r2SCAN+U predicts that Zn2NiAsO6 (C2/c, No. 15) has a distance to the next valence band of its spin of 0.00 eV.